- Al2BP3 (Imm2), (100) surface, 9.0 Å film: DFT (PBEsol) electron affinity 4.75 eV
- triclinic ZrS₂Br₂ (P-1), two-dimensional crystal, number of layers: 1: rVV10 electron affinity 4.70 eV
- monoclinic AlGaB₂P₄(010) (Cm), slab thickness = 8.7 Å: DFT (PBEsol) electron affinity 4.78 eV
- CaZnP (C2/m), (110) surface, 3.7 Å film: r2SCAN meta-GGA electron affinity 3.38 eV
- tetragonal strontium lead telluride Sr₃PbTe₄(110) (P4/mmm), slab thickness = 9.8 Å: DFT (PBEsol) electron affinity 3.14 eV
- monoclinic calcium tungsten oxide Ca₂WO₅(001) (C2), slab thickness = 10.7 Å: HSEsol electron affinity 1.35 eV
- orthorhombic strontium platinum hydride Sr₂PtH₆(110) (Cmce), slab thickness = 5.1 Å: vdW-DF-cx electron affinity 1.75 eV
- orthorhombic WSSe (Pnma), two-dimensional crystal, 2 ML: rVV10 electron affinity 3.97 eV
- rhombohedral magnesium zirconium oxide MgZrO₃(11-20) (R-3), slab thickness = 10.7 Å: HSE06 hybrid DFT electron affinity 2.30 eV
- rhombohedral silver zirconium chloride Ag₂ZrCl₆(0001) (R-3), slab thickness = 17.5 Å: HSE12s electron affinity 4.20 eV
- tetragonal silver chloride AgCl(100) (P4₂/mnm), slab thickness = 10.6 Å: DFT-LDA electron affinity 5.19 eV; vs experimental value: AgCl (Fm-3m): electron affinity 3 eV
- monoclinic InSnS₂Br (P2₁/m), two-dimensional crystal, number of layers: 1: HSE06 hybrid DFT electron affinity 4.14 eV
- orthorhombic Cu₂GeS₃(100) (Imm2), slab thickness = 3.7 Å: N12 electron affinity 3.79 eV
- WSTe, neutral antisite S on the W sublattice (6-fold site) in a sheet, 36-atom simulation cell: LAK electron affinity 4.10 eV
- tetragonal BiCa₄Te₂I(100) (I4/mmm), slab thickness = 6.3 Å: r2SCAN meta-GGA electron affinity 2.60 eV
- tetragonal ThNI (P4/nmm), two-dimensional crystal, number of layers: 1: MS2 electron affinity 3.15 eV